DFT results

Task: estimate the revTPSS result for CsBi3Se5 (Pnma).
Answer: calculated E_g^dir 1.20 eV

Q: What does HSE06+D3 give for ZrI3 (Pmmn)?
A: The calculated E_g^dir is 0.95 eV.